cubic Co₇Cu (No. 225) by GGA-PBEsol → C44 159.7 GPa, largest local spin magnetic moment μ_spin 1.566 μ_B, Poisson's ratio (Voigt–Reuss–Hill average) 0.301, v_L (polycrystal) 6.381 km s⁻¹, polycrystalline transverse sound velocity 3.405 km s⁻¹, Debye temperature from elastic wave velocities 517.9 K
In2PbC (P63/mmc) by PET-OMAD-S (machine-learned potential) → C44 13.02 GPa, Poisson's ratio (Voigt–Reuss–Hill average) 0.320, v_L (polycrystal) 3.270 km s⁻¹, polycrystalline transverse sound velocity 1.683 km s⁻¹, Debye temperature from elastic wave velocities 204.5 K
rhombohedral Zr₄AlN₅ (No. 166) by MACE-MPA-0 (machine-learned potential) → C44 125.8 GPa, Poisson's ratio (Voigt–Reuss–Hill average) 0.292, v_L (polycrystal) 7.621 km s⁻¹, polycrystalline transverse sound velocity 4.127 km s⁻¹, Debye temperature from elastic wave velocities 605.4 K
cubic Cr₂AuSe₄ (No. 227) by r²SCAN → C44 23.76 GPa, largest local spin magnetic moment μ_spin 3.017 μ_B, Poisson's ratio (Voigt–Reuss–Hill average) 0.388, v_L (polycrystal) 3.940 km s⁻¹, polycrystalline transverse sound velocity 1.685 km s⁻¹, Debye temperature from elastic wave velocities 204.0 K
rhombohedral Fe₃RhSi₄ (No. 146) by PET-OMat-S (machine-learned potential) → C44 105.8 GPa, Poisson's ratio (Voigt–Reuss–Hill average) 0.261, v_L (polycrystal) 7.126 km s⁻¹, polycrystalline transverse sound velocity 4.051 km s⁻¹, Debye temperature from elastic wave velocities 592.2 K
rhombohedral ordered Na₀.₅Li₀.₅GeCl₃ (No. 146) by GGA-PBEsol → C44 6.46 GPa, Poisson's ratio (Voigt–Reuss–Hill average) 0.260, v_L (polycrystal) 2.498 km s⁻¹, polycrystalline transverse sound velocity 1.423 km s⁻¹, Debye temperature from elastic wave velocities 160.4 K
hexagonal Ti₂WCu₆ (No. 191) by EAM (force field) → C44 28.02 GPa, Poisson's ratio (Voigt–Reuss–Hill average) 0.328, v_L (polycrystal) 4.640 km s⁻¹, polycrystalline transverse sound velocity 2.347 km s⁻¹, Debye temperature from elastic wave velocities 326.2 K
V2CrGaO6 (R3) by PET-OMat-S (machine-learned potential) → C44 79.02 GPa, Poisson's ratio (Voigt–Reuss–Hill average) 0.326, v_L (polycrystal) 7.685 km s⁻¹, polycrystalline transverse sound velocity 3.909 km s⁻¹, Debye temperature from elastic wave velocities 595.6 K
rhombohedral AgScSeS (No. 160) by PET-OMAD-S (machine-learned potential) → C44 3.08 GPa, Poisson's ratio (Voigt–Reuss–Hill average) 0.431
tetragonal FePt₃Ni₁₂ (No. 123) by MACE-MPA-0 (machine-learned potential) → C44 126.5 GPa, Poisson's ratio (Voigt–Reuss–Hill average) 0.308, v_L (polycrystal) 5.381 km s⁻¹, polycrystalline transverse sound velocity 2.834 km s⁻¹, Debye temperature from elastic wave velocities 412.4 K
trigonal Sc₃AgZn₂ (No. 164) by PET-OMat-S (machine-learned potential) → C44 33.08 GPa, Poisson's ratio (Voigt–Reuss–Hill average) 0.281, v_L (polycrystal) 4.826 km s⁻¹, polycrystalline transverse sound velocity 2.662 km s⁻¹, Debye temperature from elastic wave velocities 328.8 K
trigonal CsHgInF₆ (No. 149) by PET-MAD-S 1.6 (machine-learned potential) → C44 10.18 GPa, Poisson's ratio (Voigt–Reuss–Hill average) 0.374, v_L (polycrystal) 2.752 km s⁻¹, polycrystalline transverse sound velocity 1.233 km s⁻¹, Debye temperature from elastic wave velocities 148.8 K